Computed values

crystal; symmetry; functional; net magnetic moment μ [Bohr magnetons per atom]
Ba2AgO3; Immm; r²SCAN; 0.00
LiEu2Pd4Si3; P-4m2; r²SCAN; 0.00